Computed values

| formula | symmetry | method | plasma frequency ωp (r²SCAN, with any spin-orbit correction) [eV] |
|---|---|---|---|
| BiSc3Te2 | Immm | the bands' velocities (r²SCAN, with PBEsol's spin-orbit correction) | 4.08 |
| D024 HfPd3 | P63/mmc | the bands' velocities (r²SCAN, with PBEsol's spin-orbit correction) | 2.76 |
| CuNbTe2 | P21/m | the bands' velocities (r²SCAN, with PBEsol's spin-orbit correction) | 1.88 |
| Pt7Cu | Fm-3m | the bands' velocities (r²SCAN, with PBEsol's spin-orbit correction) | 6.12 |